Simulation summary

r2SCAN predicts that BaRhP (space group P213) has a bulk modulus B of 88 GPa. r²SCAN+rVV10 gives SrLa4Zn5 (space group P4/mmm) a bulk modulus B of 46 GPa. r2SCAN predicts that CuBe2GaS4 (space group I-42m) has a bulk modulus B of 92 GPa. r2SCAN predicts that Mn5Ga3 (space group P63/mcm) has a bulk modulus B of 91 GPa. r2SCAN gives HfIr2 (space group I41/amd) a bulk modulus B of 263 GPa. r2SCAN predicts that double perovskite La2NiOsO6 has a bulk modulus B of 170 GPa. r²SCAN+U predicts that Ba2CaCoNb2F14 (space group C2/c) has a bulk modulus B of 56 GPa. r²SCAN+rVV10 predicts that Bi2O2Te (space group I4/mmm) has a bulk modulus B of 84 GPa.